First-principles data

With r²SCAN, we obtain for Cs2SeN2 [R-3m] an electron effective mass of 1.14 electron masses. With PBEsol, we obtain for CoNiGe2Si2 [R-3m] an elastic constant C33 of 246.6 GPa, an elastic constant C44 of 55.09 GPa, a Drude plasma energy (mean over directions) of 5.227 eV, a Drude plasma energy (in the basal plane) of 5.345 eV, a Drude plasma energy (along c) of 4.984 eV and a resistivity times mean free path, ρλ (mean over directions) of 16.07 10⁻¹⁶ Ω m².